Formula; System; Functional; Remark; Electron affinity χ [eV]
W2MoSe6; 2D sheet, fixed W2MoS6 cell; DFT (PBE); -; 3.6
MoSe2; 2D sheet; SCAN; -; 4.0
InSbSeTe2; 2D sheet, biaxial in-plane strain ε = +1%; DFT (PBE); doubtful; 4.9
ordered Sb2Se1.5Te1.5; 2D sheet, uniaxial strain εxx = +1.5%, x ∥ shortest lattice vector; LAK; -; 4.5
WSSe; 2D sheet; DFT (PBEsol); doubtful; 3.5
MnP2GeSe6; sheet; DFT-LDA; -; 4.5
PbPTe3; sheet; HSE06@PBE; -; 3.8
CdBr2; 2D sheet; rSCAN; -; 3.8
CaI2; sheet; PW91; -; 2.9
ordered W0.5Mo0.5SSe; 2D sheet, biaxial in-plane strain ε = +0.8%; DFT (PBEsol); -; 3.9
SnGeBi4Te8; sheet, +2.4% biaxial strain in its plane; r2SCAN meta-GGA; -; 4.6
ordered MoS1.5Se0.5; 2D sheet; r2SCAN meta-GGA; doubtful; 4.3
GeBi2S2Te2; 2D sheet, uniaxial strain εyy = +3.2%, y in-plane and ⊥ shortest lattice vector; WC; doubtful; 4.8
GeSb2S4; 2D sheet, biaxial in-plane strain ε = -0.5%; vdW-DF-cx; doubtful; 5.8
ordered AlSe0.5S0.5; 2D sheet, fixed Ga2SeS cell; WC; doubtful; 4.1
VReTe4; 2D sheet; DFT-LDA; -; 4.3
ordered ZrNCl0.75Br0.25; 2D sheet; HSE06 hybrid DFT; doubtful; 4.2
MoSeTe; sheet, +3% uniaxial strain along a shortest lattice vector; LAK; doubtful; 3.5
ordered W0.5Mo0.5O2; 2D sheet; HSE06@PBE; -; 4.9
WCrO6; 2D sheet; DFT (PBE); doubtful; 8.1
W2Mo2S5Se3; sheet, +3.6% uniaxial strain in its plane, at right angles to a shortest lattice vector; DFT-LDA; doubtful; 4.2
Zr3S4Se2; 2D sheet; HSE06 hybrid DFT; -; 5.0
BiSbS3; sheet; HSE06@PBE; doubtful; 5.2
ZnAl2S4; 2D sheet; SCAN; -; 3.3